First-principles data

| compound | space group | case | theory | result | measured |
|---|---|---|---|---|---|
| Ca2Pd2O5 | Pbam | - | r2SCAN | mean atomic volume 12.6 Å3/atom | - |
| Mn4Ni | I4/m | (100) surface plane | r2SCAN | surface energy σ 1.75 J/m2 | - |
| In12P10S3 | R3 | light: lamp, lifetime: 1, gap: HSE06, bands: semilocal | a photovoltaic cell's simulation (drift-diffusion, with HSE06's gap and AMSET on r²SCAN's bands) | η_cell under lamp irradiation 23.5 %; open-circuit photovoltage under lamp light 0.69 V; Isc per watt of incident lamp light 450 mA/W; J–V curve fill factor under lamp irradiation 76 % | - |
| W4B6O15 | R3 | - | r²SCAN+U | calculated Eg 3.96 eV | - |
| WGe2 | I4/mmm | - | r2SCAN | mass density 12.10 g/cc; energy relative to competing phases 127 meV per atom; atomization energy per atom 5.12 eV per atom; total density of states (TDOS) at EF 0.19 per eV per atom | density 12.1 g/cm³ (MoSi2 type, X-ray density, Ge-rich limit of homogeneity range, X-ray powder diffraction) |
| ZnCoB2O5 | P-1 | - | r²SCAN+U | mean atomic volume 9.7 Å3/atom | - |
| Fr8Te3 | Pm-3m | - | r²SCAN+rVV10 | modulus of rigidity 3 GPa; tensile modulus 8 GPa | - |
| SrLa3SbSe4 | P21/m | - | r2SCAN | mean atomic volume 30.7 Å3/atom | - |
| SrCrTiO6 | P-1 | - | r2SCAN | calculated Eg 2.25 eV | - |
| Cr2SbO6 | P42/mnm | - | r²SCAN+U | calculated Eg 0.00 eV | - |
| ScCrTe2 | P-3m1 | - | r2SCAN | bulk modulus 54 GPa | - |
| NiNb2N3 | P63/mcm | - | r2SCAN | modulus of rigidity 172 GPa; tensile modulus 433 GPa | - |